Calculated properties

LDA run on Sr2CaPbTe4 (P2/m) finished: volume per atom = 33.4 Å³ per atom
PBEsol run on Nb2TiMo4 (R3m) finished: lowest Γ-point phonon frequency excluding acoustic modes (imaginary reported as negative) = 154.9 1/cm, phonon-induced electrical resistivity parallel to the basal plane at 300 K = 11.76 uOhm cm, ρ_ph(300 K) along c = 10.82 uOhm cm, dimensionless electron–phonon coupling λ_el-ph = 0.326, mean free path l_e of conduction electrons at 300 K = 8.792 nm